Calculated properties

orthorhombic TiNbTaC3 (titanium niobium tantalum carbide) in Imm2 by HSE06 → calculated band gap 0.00 eV
tetragonal ordered Ta0.375Nb0.625 in P4/mmm by r²SCAN → calculated band gap 0.00 eV
rhombohedral AuCrS2 (gold chromium sulfide) in R-3m, under biaxial strain of +1% in the (10-10) plane by HSE06 → calculated band gap 1.80 eV
PbCl4 in I-42m, at 4.5 GPa by sX-LDA → calculated band gap 2.11 eV
orthorhombic Li3PSe4 in Pmn2_1, 6 GPa by GW (G0W0 from HSE06) → calculated band gap 3.62 eV
Ag2GeTeO6 in R3, on the lattice of Ag2SiTeO6 by r²SCAN → calculated band gap 1.09 eV
CdAlGaSe2Te2 in C2 by HSE06 → calculated band gap 2.31 eV
tetragonal Ga2GeTe in I-42d, under biaxial strain of +2% in the (001) plane by HSE06 → calculated band gap 0.76 eV
Sc3Rh2 in P-3m1, on the lattice of Sc3Pt2 by GGA-PBEsol → calculated band gap 0.00 eV
hexagonal Fe3GaSi2 (iron gallium silicide) in P6/mmm, under biaxial strain of +1.6% in the (0001) plane, other dimensions fixed by r²SCAN → calculated band gap 0.00 eV
Ca5VO6 in C2/m, -2% uniaxial strain along [010] by vdW-DF-C09 (remark: not the ground state) → calculated band gap 0.52 eV
monoclinic Se2Te in C2 by optPBE-vdW (remark: doubtful: it relaxed to a cell whose proportions differ from the given one's by over 8%) → calculated band gap 0.52 eV
trigonal AlSnO3 (aluminum tin oxide) in P-31m by DD-PBE0+SOC → calculated band gap 4.30 eV
SrMgAsCl in R3m by r²SCAN → calculated band gap 2.08 eV
Pt2PdAl in Fmmm by HSE03 → calculated band gap 0.00 eV
ilmenite MgO3Ti by HSE06 → calculated band gap 5.23 eV; vs experiment: band gap 3.7 eV (298 K)
monoclinic CaSnCl4 (calcium tin chloride) in C2/m, cell parameters taken from CaSnBr4 by r²SCAN → calculated band gap 3.31 eV
tetragonal BeZnSe2 (beryllium zinc selenide) in P-4m2 by HSE06 → calculated band gap 3.52 eV
tetragonal Cu3Hg2In3Te8 (copper mercury indium telluride) in P-4 by r²SCAN → calculated band gap 0.18 eV
cubic intermetallic Cu2Sn in Fd-3m by GGA-PBEsol → calculated band gap 0.00 eV
monoclinic Ag2S3SeSnZn in Cm by r²SCAN0 → calculated band gap 2.14 eV
SnPbZn2SeTe3 in Pm, on the lattice of SnPbCd2SeTe3 by LDA → calculated band gap 0.20 eV
Mg3CdF8 in Immm by GGA-PBEsol → calculated band gap 4.85 eV
tetragonal CsMg4As3 (cesium magnesium arsenide) in P4/mmm by GGA-PBEsol → calculated band gap 1.08 eV